Simulation summary

Compound; Symmetry; System; measured; Method; Remark; Result
tetragonal strontium hafnate; I4/mcm, No. 140; (001) biaxial strain, ε = +1%; -; HSE06+BSE; -; "lowest direct exciton binding energy 0.557 eV; refractive index at 589 nm including excitonic effects 2.125"
SrNbF7; P21/m, No. 11; -; -; HSE06+BSE; -; "lowest direct exciton binding energy 2.963 eV; lowest bright exciton energy 5.526 eV; refractive index at 589 nm including excitonic effects 1.642"
Li7TaO6; R3, No. 146; -2.4% [0001] uniaxial strain; -; G0W0+BSE; -; "lowest direct exciton binding energy 1.870 eV; lowest bright exciton energy 5.273 eV; refractive index at 589 nm including excitonic effects 1.903"
barium tellurite (BaTeO3); P21/m, No. 11; -; -; HSE06+BSE; -; "lowest direct exciton binding energy 0.737 eV; lowest bright exciton energy 3.202 eV; refractive index at 589 nm including excitonic effects 2.145"
InAsO3; R3m, No. 160; -; -; HSE06+BSE; -; "lowest direct exciton binding energy 0.480 eV; refractive index at 589 nm including excitonic effects 2.037"
HgBi2F8; C2/m, No. 12; -; -; G0W0+BSE; -; "lowest direct exciton binding energy 1.766 eV; refractive index at 589 nm including excitonic effects 1.722"
zirconium orthosilicate (ZrSiO4); I41/amd, No. 141; (110) biaxial strain, ε = +3%; unstrained ZrSiO4 (zircon, I41/amd): refractive index 1.92 (visible light); HSE06+BSE; -; "lowest direct exciton binding energy 0.868 eV; lowest bright exciton energy 5.655 eV; refractive index at 589 nm including excitonic effects 2.054"
ZnSeF; C2, No. 5; (001) biaxial strain, ε = +2.4%; -; HSE06+BSE; -; "lowest direct exciton binding energy 1.034 eV; lowest bright exciton energy 1.852 eV"
BaMgB2O5; C2, No. 5; (100) biaxial strain, ε = +1%; -; HSE06+BSE; -; "lowest direct exciton binding energy 0.915 eV; lowest bright exciton energy 5.469 eV; refractive index at 589 nm including excitonic effects 1.742"
AlVO4; F-43m; -1% biaxial strain in the (001) plane; -; HSE06+BSE; -; "lowest direct exciton binding energy 2.830 eV; lowest bright exciton energy 2.856 eV"
wurtzite beryllia; P63mc, No. 186; -; exciton binding energy 175 meV (wurtzite), refractive index 1.72 (hexagonal, at 589 nm); HSE06+BSE; -; "lowest direct exciton binding energy 0.714 eV; lowest bright exciton energy 8.924 eV; refractive index at 589 nm including excitonic effects 1.771"
LiNbO3-type ZnTiO3; R3c; -3% uniaxial strain along [0001]; -; HSE06+BSE; -; "lowest direct exciton binding energy 0.467 eV; lowest bright exciton energy 4.234 eV; refractive index at 589 nm including excitonic effects 2.467"
ceria (cerium(IV) oxide); Fm-3m, No. 225; (001) in-plane biaxial strain of +2%, no out-of-plane cell relaxation; unstrained CeO2 (Fm-3m): refractive index 2.31 (at 589 nm); HSE06+BSE; doubtful; "lowest direct exciton binding energy 0.404 eV; lowest bright exciton energy 3.025 eV; refractive index at 589 nm including excitonic effects 2.814"
indium niobate (InNbO4); Pnc2, No. 30; (001) biaxial strain, ε = -1.2%; -; HSE06+BSE; -; "lowest direct exciton binding energy 0.622 eV; lowest bright exciton energy 4.539 eV; refractive index at 589 nm including excitonic effects 2.316"
hexagonal boron nitride; -; -; exciton binding energy 130 meV, or 0.13 eV (hexagonal), refractive index 1.952 (3-coordinated, at 589 nm, mean over crystal directions); G0W0+BSE; -; "lowest direct exciton binding energy 0.842 eV; lowest bright exciton energy 5.734 eV; refractive index at 589 nm including excitonic effects 2.103"
BiN2F5; Immm, No. 71; +3.6% [010]/[100] shear strain; -; G0W0+BSE; -; "lowest direct exciton binding energy 3.544 eV; lowest bright exciton energy 4.178 eV; refractive index at 589 nm including excitonic effects 1.458"
orthorhombic silicon disulfide; -; -; -; HSE06+BSE; -; "lowest direct exciton binding energy 0.966 eV; refractive index at 589 nm including excitonic effects 2.231"
zircon-type lutetium orthovanadate; -; +2.4% [001] uniaxial strain, lateral dimensions fixed; -; HSE06+BSE; doubtful; "lowest direct exciton binding energy 1.077 eV; lowest bright exciton energy 3.886 eV; refractive index at 589 nm including excitonic effects 2.196"
ZrAs2O6F2; P-3m1, No. 164; at p = 6 GPa; -; G0W0+BSE; -; "lowest direct exciton binding energy 0.841 eV; refractive index at 589 nm including excitonic effects 1.824"
YSeO3F; P21/m, No. 11; -; -; G0W0+BSE; -; "lowest direct exciton binding energy 1.579 eV; lowest bright exciton energy 5.160 eV; refractive index at 589 nm including excitonic effects 1.756"
CsPbCO3F; P-6m2, No. 187; (0001) biaxial strain, ε = +1%; -; HSE06+BSE; -; "lowest direct exciton binding energy 0.674 eV; refractive index at 589 nm including excitonic effects 2.002"
zinc hexafluorostannate (ZnSnF6); R-3, No. 148; -; -; G0W0+BSE; -; "lowest direct exciton binding energy 1.480 eV; refractive index at 589 nm including excitonic effects 1.458"
H2HgF4; C2/m, No. 12; at p = 3 GPa; -; G0W0+BSE; -; "lowest direct exciton binding energy 1.642 eV; refractive index at 589 nm including excitonic effects 1.536"
sodium zinc arsenate (NaZnAsO4); I-4, No. 82; -; -; HSE06+BSE; -; "lowest direct exciton binding energy 0.884 eV; lowest bright exciton energy 4.387 eV; refractive index at 589 nm including excitonic effects 1.755"